DFT results

compound  symmetry  system  theory  remark  result
C (carbon)  Fd$\bar{3}$m, #227  tensile loading in the [221] direction, uniaxial stress state  DFT-r2SCAN  -  elastic strain energy per atom under a tensile strain of 1% 2.0 meV atom⁻¹; elastic strain energy per atom under a tensile strain of 2.5% 12.5 meV atom⁻¹; elastic strain energy per atom under a tensile strain of 5% 47.3 meV atom⁻¹; elastic strain energy per atom under a tensile strain of 7.5% 100.3 meV atom⁻¹; elastic strain energy per atom under a tensile strain of 10% 166.9 meV atom⁻¹; elastic strain energy per atom under a tensile strain of 12.5% 242.6 meV atom⁻¹
SiO$_2$ (silica)  P3$_1$21, #152  alpha-quartz form, pure shear stress on (01$\bar{1}$1) along [2$\bar{1}$$\bar{1}$0], cell otherwise relaxed  DFT-r2SCAN  the indices depend on the axes' setting, which may be turned 180° about c from the usual one  stored elastic energy under 21% shear deformation 68.3 meV atom⁻¹; stored elastic energy under 24.5% shear deformation 99.4 meV atom⁻¹; stored elastic energy under 28% shear deformation 136.3 meV atom⁻¹; stored elastic energy under 29.8% shear deformation 156.0 meV atom⁻¹; stored elastic energy under 31.5% shear deformation 175.8 meV atom⁻¹; stored elastic energy under 35% shear deformation 212.3 meV atom⁻¹
TiN (titanium nitride)  Fm$\bar{3}$m, #225  stretched equally in all directions within (111), thickness unconstrained  DFT-r2SCAN  -  strain energy E$_s$ at biaxial strain ε = 0.8% 2.3 meV atom⁻¹; strain energy E$_s$ at biaxial strain ε = 2% 13.9 meV atom⁻¹; strain energy E$_s$ at biaxial strain ε = 4% 52.9 meV atom⁻¹; strain energy E$_s$ at biaxial strain ε = 6% 114.0 meV atom⁻¹; strain energy E$_s$ at biaxial strain ε = 8% 195.2 meV atom⁻¹
Ir (iridium)  Fm$\bar{3}$m, #225  [100] compression with full transverse and shear relaxation  DFT-r2SCAN  -  strain energy at 0.8% compressive strain 1.4 meV atom⁻¹; strain energy at 2% compressive strain 8.9 meV atom⁻¹; strain energy at 4% compressive strain 36.8 meV atom⁻¹; strain energy at 6% compressive strain 84.2 meV atom⁻¹; strain energy at 8% compressive strain 150.9 meV atom⁻¹
LiNbO$_3$ (lithium niobate)  R3c, #161  LiNbO$_3$-type crystal, [2$\bar{1}$$\bar{1}$0] shear loading on (0001), cell otherwise free to relax  DFT-r2SCAN  -  stored elastic energy under 1.4% shear deformation 0.4 meV atom⁻¹; stored elastic energy under 3.5% shear deformation 2.4 meV atom⁻¹; stored elastic energy under 7% shear deformation 9.7 meV atom⁻¹; stored elastic energy under 10.5% shear deformation 21.7 meV atom⁻¹; stored elastic energy under 12.2% shear deformation 29.1 meV atom⁻¹; stored elastic energy under 14% shear deformation 36.9 meV atom⁻¹
BAs (boron arsenide)  F$\bar{4}$3m, #216  tensile loading in the [100] direction, uniaxial stress state  DFT-r2SCAN  -  elastic strain energy per atom under a tensile strain of 30% 818.3 meV atom⁻¹; elastic strain energy per atom under a tensile strain of 32.5% 928.4 meV atom⁻¹; elastic strain energy per atom under a tensile strain of 35% 1038.0 meV atom⁻¹; elastic strain energy per atom under a tensile strain of 37.5% 1145.5 meV atom⁻¹
HfO$_2$ (hafnium oxide)  P2$_1$/c, #14  baddeleyite form, lattice parameters a < b < c, monoclinic angle β = 100°, under (011)[100] shear stress only  DFT-r2SCAN  -  stored elastic energy under 1.4% shear deformation 0.8 meV atom⁻¹; stored elastic energy under 3.5% shear deformation 4.9 meV atom⁻¹; stored elastic energy under 7% shear deformation 19.0 meV atom⁻¹; stored elastic energy under 8.8% shear deformation 29.3 meV atom⁻¹; stored elastic energy under 10.5% shear deformation 41.6 meV atom⁻¹; stored elastic energy under 11.4% shear deformation 48.2 meV atom⁻¹
W  Im-3m  in shear on (110) along [1-10], other stresses relaxed  DFT-r2SCAN  -  stored elastic energy under 17.5% shear deformation 228.7 meV atom⁻¹; stored elastic energy under 19.2% shear deformation 264.3 meV atom⁻¹; stored elastic energy under 21% shear deformation 298.9 meV atom⁻¹
AlN  P63mc  ordered alloy with Mn on 1 of 8 Al sites, wurtzite structure, neutral Al7MnN8 cell of symmetry P3m1, in shear on (10-10) along [-12-10], other stresses relaxed  DFT-r2SCAN  -  stored elastic energy under 21% shear deformation 122.1 meV atom⁻¹; stored elastic energy under 21.9% shear deformation 130.7 meV atom⁻¹; stored elastic energy under 22.8% shear deformation 139.3 meV atom⁻¹; stored elastic energy under 24.5% shear deformation 155.3 meV atom⁻¹
Mo  Im-3m  in biaxial tension in (100), equal strains in the plane, free along its normal  DFT-r2SCAN  -  strain energy E$_s$ at biaxial strain ε = 0.8% 3.3 meV atom⁻¹; strain energy E$_s$ at biaxial strain ε = 2% 20.4 meV atom⁻¹; strain energy E$_s$ at biaxial strain ε = 4% 78.4 meV atom⁻¹; strain energy E$_s$ at biaxial strain ε = 6% 167.7 meV atom⁻¹; strain energy E$_s$ at biaxial strain ε = 8% 280.5 meV atom⁻¹; strain energy E$_s$ at biaxial strain ε = 8.5% 312.8 meV atom⁻¹
Al$_2$O$_3$ (alumina)  R$\bar{3}$c, #167  corundum phase, relaxed shear deformation on the (01$\bar{1}$2) plane in the [01$\bar{1}$$\bar{1}$] direction  DFT-r2SCAN  -  stored elastic energy under 1.4% shear deformation 1.0 meV atom⁻¹; stored elastic energy under 3.5% shear deformation 6.2 meV atom⁻¹; stored elastic energy under 7% shear deformation 24.6 meV atom⁻¹; stored elastic energy under 10.5% shear deformation 54.7 meV atom⁻¹; stored elastic energy under 14% shear deformation 96.0 meV atom⁻¹; stored elastic energy under 17.5% shear deformation 147.8 meV atom⁻¹
HfN (hafnium nitride)  Fm$\bar{3}$m, #225  fully relaxed (001)[110] shear deformation  DFT-r2SCAN  -  stored elastic energy under 1.4% shear deformation 0.9 meV atom⁻¹; stored elastic energy under 3.5% shear deformation 5.9 meV atom⁻¹; stored elastic energy under 7% shear deformation 23.8 meV atom⁻¹; stored elastic energy under 10.5% shear deformation 53.9 meV atom⁻¹; stored elastic energy under 14% shear deformation 96.5 meV atom⁻¹; stored elastic energy under 17.5% shear deformation 151.3 meV atom⁻¹
Pt (platinum)  Fm$\bar{3}$m, #225  tensile loading in the [110] direction, uniaxial stress state  DFT-r2SCAN  a lower, probably false magnetic state was set aside  elastic strain energy per atom under a tensile strain of 1% 0.5 meV atom⁻¹; elastic strain energy per atom under a tensile strain of 1.75% 1.5 meV atom⁻¹; elastic strain energy per atom under a tensile strain of 2.1% 2.0 meV atom⁻¹; elastic strain energy per atom under a tensile strain of 2.5% 2.6 meV atom⁻¹; elastic strain energy per atom under a tensile strain of 3% 3.4 meV atom⁻¹; elastic strain energy per atom under a tensile strain of 3.8% 4.6 meV atom⁻¹
InSb (indium antimonide)  F$\bar{4}$3m, #216  tensile loading in the [100] direction, uniaxial stress state  DFT-r2SCAN  -  elastic strain energy per atom under a tensile strain of 15% 106.0 meV atom⁻¹; elastic strain energy per atom under a tensile strain of 17.5% 143.2 meV atom⁻¹; elastic strain energy per atom under a tensile strain of 20% 184.9 meV atom⁻¹; elastic strain energy per atom under a tensile strain of 22.5% 230.1 meV atom⁻¹; elastic strain energy per atom under a tensile strain of 25% 277.6 meV atom⁻¹; elastic strain energy per atom under a tensile strain of 27.5% 326.7 meV atom⁻¹
Si  Fd-3m  ordered alloy with As on 1 of 32 Si sites, neutral Si31As cell of symmetry I-43m, in tension along [111], other stresses relaxed  DFT-r2SCAN  run without spin, though a magnetic state lies lower at the highest stress  elastic strain energy per atom under a tensile strain of 1% 1.0 meV atom⁻¹; elastic strain energy per atom under a tensile strain of 2.5% 6.1 meV atom⁻¹; elastic strain energy per atom under a tensile strain of 5% 25.0 meV atom⁻¹; elastic strain energy per atom under a tensile strain of 7.5% 56.1 meV atom⁻¹; elastic strain energy per atom under a tensile strain of 10% 98.0 meV atom⁻¹; elastic strain energy per atom under a tensile strain of 12.5% 147.9 meV atom⁻¹
La2O3  P-3m1  A-type structure, in shear on (10-11) along [-12-10], other stresses relaxed  DFT-r2SCAN  the indices depend on the axes' setting, which may be turned 180° about c from the usual one  stored elastic energy under 21% shear deformation 46.4 meV atom⁻¹; stored elastic energy under 24.5% shear deformation 62.1 meV atom⁻¹; stored elastic energy under 28% shear deformation 78.9 meV atom⁻¹; stored elastic energy under 31.5% shear deformation 96.3 meV atom⁻¹; stored elastic energy under 35% shear deformation 113.9 meV atom⁻¹
Rh (rhodium)  Fm$\bar{3}$m, #225  tensile loading in the [210] direction, uniaxial stress state  DFT-r2SCAN  -  elastic strain energy per atom under a tensile strain of 11.2% 138.9 meV atom⁻¹; elastic strain energy per atom under a tensile strain of 12.5% 160.1 meV atom⁻¹
Ga$_2$O$_3$ (gallium oxide)  C2/m, #12  beta gallium oxide type, a longest, b shortest, beta = 104 deg, shear loading on (001) parallel to [010], all other strains free to relax  DFT-r2SCAN  -  stored elastic energy under 1.4% shear deformation 0.3 meV atom⁻¹; stored elastic energy under 3.5% shear deformation 2.0 meV atom⁻¹; stored elastic energy under 7% shear deformation 7.9 meV atom⁻¹; stored elastic energy under 8.8% shear deformation 12.0 meV atom⁻¹; stored elastic energy under 9.4% shear deformation 13.8 meV atom⁻¹; stored elastic energy under 10.5% shear deformation 16.4 meV atom⁻¹
GaAs (gallium arsenide)  F$\bar{4}$3m, #216  fully relaxed (111)[$\bar{1}$$\bar{1}$2] shear deformation  DFT-r2SCAN  -  stored elastic energy under 21% shear deformation 137.7 meV atom⁻¹; stored elastic energy under 24.5% shear deformation 186.0 meV atom⁻¹; stored elastic energy under 28% shear deformation 238.1 meV atom⁻¹; stored elastic energy under 31.5% shear deformation 291.4 meV atom⁻¹; stored elastic energy under 35% shear deformation 341.2 meV atom⁻¹
Cu (copper)  Fm$\bar{3}$m, #225  tensile loading in the [221] direction, uniaxial stress state  DFT-r2SCAN  -  elastic strain energy per atom under a tensile strain of 1% 0.7 meV atom⁻¹; elastic strain energy per atom under a tensile strain of 2.5% 3.9 meV atom⁻¹; elastic strain energy per atom under a tensile strain of 5% 13.4 meV atom⁻¹; elastic strain energy per atom under a tensile strain of 6.2% 19.1 meV atom⁻¹; elastic strain energy per atom under a tensile strain of 7.5% 24.7 meV atom⁻¹; elastic strain energy per atom under a tensile strain of 10% 34.0 meV atom⁻¹
WSi$_2$ (tungsten disilicide)  I4/mmm, #139  C11b-type, [110] tensile loading, transverse and shear stresses relaxed  DFT-r2SCAN  -  elastic strain energy per atom under a tensile strain of 1% 2.0 meV atom⁻¹; elastic strain energy per atom under a tensile strain of 2.5% 11.9 meV atom⁻¹; elastic strain energy per atom under a tensile strain of 5% 44.5 meV atom⁻¹; elastic strain energy per atom under a tensile strain of 7.5% 93.6 meV atom⁻¹; elastic strain energy per atom under a tensile strain of 10% 155.5 meV atom⁻¹
ZnO (zinc oxide)  P6$_3$mc, #186  WZ, (11$\bar{2}$2)[$\bar{1}$$\bar{1}$23] shear loading, other σ$_{ij}$ = 0  DFT-r2SCAN  -  stored elastic energy under 21% shear deformation 69.5 meV atom⁻¹; stored elastic energy under 24.5% shear deformation 90.4 meV atom⁻¹; stored elastic energy under 26.2% shear deformation 100.8 meV atom⁻¹; stored elastic energy under 28% shear deformation 111.0 meV atom⁻¹
NiSi (nickel monosilicide)  Pnma, #62  isostructural with MnP, axes chosen so that b < a < c, pulled parallel to [110], only the axial stress nonzero  DFT-r2SCAN  -  elastic strain energy per atom under a tensile strain of 1% 1.1 meV atom⁻¹; elastic strain energy per atom under a tensile strain of 2.5% 6.7 meV atom⁻¹; elastic strain energy per atom under a tensile strain of 5% 24.3 meV atom⁻¹; elastic strain energy per atom under a tensile strain of 7.5% 49.8 meV atom⁻¹; elastic strain energy per atom under a tensile strain of 10% 81.3 meV atom⁻¹; elastic strain energy per atom under a tensile strain of 12.5% 115.7 meV atom⁻¹
Ge (germanium)  Fd$\bar{3}$m, #227  stretched equally in all directions within (111), thickness unconstrained  DFT-r2SCAN  -  strain energy E$_s$ at biaxial strain ε = 0.8% 1.7 meV atom⁻¹; strain energy E$_s$ at biaxial strain ε = 2% 9.8 meV atom⁻¹; strain energy E$_s$ at biaxial strain ε = 4% 36.6 meV atom⁻¹; strain energy E$_s$ at biaxial strain ε = 6% 77.1 meV atom⁻¹; strain energy E$_s$ at biaxial strain ε = 8% 128.7 meV atom⁻¹; strain energy E$_s$ at biaxial strain ε = 10% 189.8 meV atom⁻¹
SrTiO$_3$ (strontium titanate)  Pm$\bar{3}$m, #221  cubic perovskite structure, relaxed shear deformation along [001] on (110)  DFT-r2SCAN  in r2SCAN the structure is unstable, or nearly so, even before it's strained  stored elastic energy under 21% shear deformation 201.2 meV atom⁻¹; stored elastic energy under 24.5% shear deformation 273.6 meV atom⁻¹; stored elastic energy under 28% shear deformation 356.9 meV atom⁻¹; stored elastic energy under 31.5% shear deformation 449.8 meV atom⁻¹; stored elastic energy under 35% shear deformation 551.6 meV atom⁻¹; stored elastic energy under 38.5% shear deformation 658.7 meV atom⁻¹
CoSi2  Fm-3m  fluorite-type structure, in tension along [111], other stresses relaxed  DFT-r2SCAN  -  elastic strain energy per atom under a tensile strain of 1% 0.9 meV atom⁻¹; elastic strain energy per atom under a tensile strain of 2.5% 5.8 meV atom⁻¹; elastic strain energy per atom under a tensile strain of 5% 21.8 meV atom⁻¹; elastic strain energy per atom under a tensile strain of 7.5% 44.5 meV atom⁻¹; elastic strain energy per atom under a tensile strain of 8.8% 56.8 meV atom⁻¹
CaF$_2$ (calcium fluoride)  Fm$\bar{3}$m, #225  CaF2-type, under uniaxial tensile stress along [110]  DFT-r2SCAN  past the first instability in r2SCAN  elastic strain energy per atom under a tensile strain of 12.5% 54.9 meV atom⁻¹; elastic strain energy per atom under a tensile strain of 15% 75.3 meV atom⁻¹; elastic strain energy per atom under a tensile strain of 17.5% 97.4 meV atom⁻¹; elastic strain energy per atom under a tensile strain of 20% 120.7 meV atom⁻¹; elastic strain energy per atom under a tensile strain of 22.5% 144.9 meV atom⁻¹; elastic strain energy per atom under a tensile strain of 25% 169.4 meV atom⁻¹
LiTaO$_3$ (lithium tantalate)  R3c, #161  LiNbO$_3$-type crystal, [0$\bar{1}$11] shear loading on (01$\bar{1}$2), cell otherwise free to relax  DFT-r2SCAN  -  stored elastic energy under 19.2% shear deformation 105.1 meV atom⁻¹; stored elastic energy under 21% shear deformation 119.0 meV atom⁻¹
Ta (tantalum)  Im$\bar{3}$m, #229  under uniaxial strain perpendicular to (100), in-plane lattice parameters fixed  DFT-r2SCAN  past the first instability in r2SCAN  elastic strain energy per atom under a tensile strain of 39% 1113.7 meV atom⁻¹; elastic strain energy per atom under a tensile strain of 42% 1230.6 meV atom⁻¹; elastic strain energy per atom under a tensile strain of 45% 1349.2 meV atom⁻¹; elastic strain energy per atom under a tensile strain of 48% 1469.3 meV atom⁻¹; elastic strain energy per atom under a tensile strain of 51% 1590.1 meV atom⁻¹; elastic strain energy per atom under a tensile strain of 54% 1710.7 meV atom⁻¹
Ag  Fm-3m  in shear on (110) along [1-10], other stresses relaxed  DFT-r2SCAN  -  stored elastic energy under 17.5% shear deformation 18.6 meV atom⁻¹; stored elastic energy under 21% shear deformation 23.6 meV atom⁻¹
Al (aluminum)  Fm$\bar{3}$m, #225  stretched equally in all directions within (111), thickness unconstrained  DFT-r2SCAN  -  strain energy E$_s$ at biaxial strain ε = 0.8% 1.1 meV atom⁻¹; strain energy E$_s$ at biaxial strain ε = 2% 6.2 meV atom⁻¹; strain energy E$_s$ at biaxial strain ε = 4% 22.4 meV atom⁻¹; strain energy E$_s$ at biaxial strain ε = 6% 46.2 meV atom⁻¹; strain energy E$_s$ at biaxial strain ε = 8% 75.4 meV atom⁻¹; strain energy E$_s$ at biaxial strain ε = 10% 107.9 meV atom⁻¹
InP  F-43m  ordered alloy with Ga on 1 of 8 In sites, neutral In7GaP8 cell of symmetry F-43m, in shear on (111) along [11-2], other stresses relaxed  DFT-r2SCAN  -  stored elastic energy under 21% shear deformation 77.9 meV atom⁻¹; stored elastic energy under 24.5% shear deformation 101.6 meV atom⁻¹; stored elastic energy under 28% shear deformation 126.9 meV atom⁻¹; stored elastic energy under 31.5% shear deformation 153.7 meV atom⁻¹; stored elastic energy under 35% shear deformation 181.3 meV atom⁻¹; stored elastic energy under 38.5% shear deformation 209.3 meV atom⁻¹